{"compound": "P42/nmc tetragonal HfO2 containing 6.25% cerium on the metal sites", "system": "clamped to the polar phase's (111) plane at +3% biaxial strain, in its own lowest orientation, one quasi-random Hf30Ce2O64 cell", "method": "r²SCAN+rVV10", "remark": "the tetragonal cell is distorted, and is tetragonal only on average", "Bader charge of Ce (average) [e]": 2.42, "Bader charge of Hf (average) [e]": 2.73, "Bader charge of O (average) [e]": -1.36}
{"compound": "antipolar Pbca phase of Hf0.5Zr0.5O2 with 6.25% Ce substitution on the cation sublattice", "system": "clamped to the polar phase's (111) plane at -1% biaxial strain, in its own lowest orientation, one quasi-random Hf15Zr15Ce2O64 cell", "method": "r²SCAN+rVV10", "Bader charge of Ce (average) [e]": 2.41, "Bader charge of Hf (average) [e]": 2.73, "Bader charge of Zr (average) [e]": 2.69, "Bader charge of O (average) [e]": -1.34}
{"compound": "monoclinic (P21/c) ZrO2 with Ce on 6.25% of the cation sites", "system": "clamped to the polar phase's (001) plane at -3% biaxial strain, in its own lowest orientation, one quasi-random Zr30Ce2O64 cell", "method": "r²SCAN+rVV10", "remark": "the monoclinic phase is strongly distorted", "Bader charge of Ce (average) [e]": 2.40, "Bader charge of Zr (average) [e]": 2.68, "Bader charge of O (average) [e]": -1.33}